formula	system	functional	remark	shortest O-Zr bond length between adsorbate and surface [angstrom]	largest Δr(Co–C) upon adsorption [angstrom]	largest Δr(C–O) upon adsorption [angstrom]
dicobalt hexacarbonyl tert-butylacetylene adsorbed on fluorinated monoclinic ZrO2(-111), with 18.0 F per nm²	coverage 0.75 × 10¹⁴ cm⁻², molecular state	r2SCAN+rVV10	the surface is metastable, as it has a lower form	2.56	-0.036	0.019